Computed values

Task: estimate the r²SCAN result for BaCa2Mg2In2(11-20) surface [R-3m] (7.6 Å thick film).
Answer: surface energy σ 0.71 J/m^2

Task: estimate the PBEsol result for Sr2Sb(100) surface [I4/mmm] (9.9 Å thick film).
Answer: surface energy σ 0.50 J/m^2

Q: What does vdW-DF-cx give for CrB-type HfAl(110) surface (12.3 Å thick film) (remark: doubtful: it includes the strain energy of another functional's geometry)?
A: The surface energy σ is 2.43 J/m^2.

Q: What does HSE06 give for RbLiHgF6(11-20) surface [P312] (8.1 Å thick film) (remark: doubtful: it includes the strain energy of another functional's geometry)?
A: The surface energy σ is -0.06 J/m^2.

Q: What does MACE-MPA-0 (machine-learned potential) give for Hf2C(11-20) surface [R-3m] (8.1 Å thick film)?
A: The surface energy σ is 2.34 J/m^2.

Q: What does HSE06 give for Ag2Cu7(101) surface [I4/mmm] (10.9 Å thick film) (remark: doubtful: it includes the strain energy of another functional's geometry)?
A: The surface energy σ is 1.21 J/m^2.

Q: What does r²SCAN give for TiTaW2(110) surface [F-43m] (11.2 Å thick film)?
A: The surface energy σ is 2.73 J/m^2.

Q: What does PET-OMat-S (machine-learned potential) give for the (11-20) surface of Ti4AuC2Sb [P-6m2] (7.8 Å film)?
A: The surface energy σ is 1.70 J/m^2.

Task: estimate the HSE06 result for Ti8ZnSb2(001) surface [C2/m] (12.7 Å thick film) (remark: doubtful: it includes the strain energy of another functional's geometry).
Answer: surface energy σ 1.59 J/m^2

Q: What does PBEsol give for AgCdInSe3(010) surface [Cm] (6.4 Å thick film)?
A: The surface energy σ is 0.35 J/m^2.

Q: What does r²SCAN give for the (11-20) surface of InSbTe2 [R3m] (4.3 Å film)?
A: The surface energy σ is 0.18 J/m^2.

Q: What does PET-OMAD-S (machine-learned potential) give for SrMgAuAg(11-20) surface [R3m] (9.4 Å thick film)?
A: The surface energy σ is 0.74 J/m^2.

Q: What does PET-MAD-S 1.6 (machine-learned potential) give for the (001) surface of MgZrRh [Pnma] (12.2 Å film)?
A: The surface energy σ is 1.98 J/m^2.

Q: What does r2SCAN+SOC give for CdZn3S3Se(010) surface [Cm] (5.9 Å thick film) (remark: doubtful: it includes the strain energy of another functional's geometry)?
A: The surface energy σ is 0.46 J/m^2.

Task: estimate the r2SCAN+SOC result for HfTaGe(001) surface [P4/nmm] (22.2 Å thick film).
Answer: surface energy σ 2.21 J/m^2

Q: What does r²SCAN give for PtNi3(10-10) surface [R-3m] (6.0 Å thick film)?
A: The surface energy σ is 2.07 J/m^2.

Task: estimate the optB86b-vdW result for Mg2LaPt(010) surface [Cmcm] (15.5 Å thick film) (remark: doubtful: it includes the strain energy of another functional's geometry).
Answer: surface energy σ 1.04 J/m^2

Q: What does r²SCAN give for Ti2Ge(101) surface [P4/nmm] (9.7 Å thick film)?
A: The surface energy σ is 2.39 J/m^2.

Task: estimate the r²SCAN result for Pt5Au(110) surface [P4/mmm] (9.9 Å thick film).
Answer: surface energy σ 1.87 J/m^2

Q: What does PBEsol give for Mg2ZnN2(100) surface [I4/mmm] (6.3 Å thick film)?
A: The surface energy σ is 1.61 J/m^2.

Q: What does PET-OMat-S (machine-learned potential) give for the (100) surface of Rh5Ge2Si [Pbam] (10.7 Å film)?
A: The surface energy σ is 1.53 J/m^2.

Q: What does MACE-MPA-0 (machine-learned potential) give for the (110) surface of Pt3Ni5 [P4/mmm] (3.8 Å film)?
A: The surface energy σ is 1.93 J/m^2.

Q: What does r²SCAN give for Fe5O8(110) surface [C2/m] (4.8 Å thick film)?
A: The surface energy σ is 0.85 J/m^2.

Task: estimate the r²SCAN result for Ra2TlTaO6(110) surface [Fm-3m] (9.0 Å thick film).
Answer: surface energy σ 1.15 J/m^2

Q: What does PBEsol give for Sc4PtNi2Au(11-20) surface [R-3m] (9.1 Å thick film)?
A: The surface energy σ is 1.34 J/m^2.

Task: estimate the HSE03 result for the (100) surface of Ba2IrO4 [I4/mmm] (10.0 Å film) (remark: doubtful: it includes the strain energy of another functional's geometry).
Answer: surface energy σ 0.97 J/m^2

Q: What does MACE-MPA-0 (machine-learned potential) give for KPdH(100) surface [Cmcm] (8.2 Å thick film)?
A: The surface energy σ is 0.32 J/m^2.

Q: What does HSE12 give for TaCo4Al3(100) surface [I4/mmm] (10.2 Å thick film) (remark: doubtful: it includes the strain energy of another functional's geometry)?
A: The surface energy σ is 1.95 J/m^2.

Q: What does PBEsol give for half-Heusler TmNiSb(110) surface (6.6 Å thick film)?
A: The surface energy σ is 1.24 J/m^2.

Q: What does PBEsol give for Ti4MnSe8(001) surface [F-43m] (5.2 Å thick film)?
A: The surface energy σ is 0.36 J/m^2.

Q: What does HISS give for LaPbSbO6(11-20) surface [P312] (5.5 Å thick film) (remark: doubtful: it includes the strain energy of another functional's geometry)?
A: The surface energy σ is 1.11 J/m^2.

Q: What does optB86b-vdW give for Sc5GeS4(110) surface [I4/m] (11.7 Å thick film) (remark: doubtful: it includes the strain energy of another functional's geometry)?
A: The surface energy σ is 1.10 J/m^2.